DFT results

In4Hf2SnO12 in P1, no. 1 by HSE06 -> calculated minimum direct band gap 3.772 eV
Bi3SbS3Te3 in Pm, no. 6 by r2SCAN+rVV10 -> calculated minimum direct band gap 0.621 eV
Li4CaBi2 in R-3m, no. 166 by mTASK -> calculated minimum direct band gap 2.719 eV
Ca6HfS8 in Fm-3m, no. 225, [111] axis strained uniaxially by +1.5% by HSE06 -> calculated minimum direct band gap 3.282 eV, reciprocal of the direction-averaged inverse hole effective mass 0.669 m0, elastic strain energy 1.215 meV/atom, uniaxial tensile stress (negative in compression) 1.180 GPa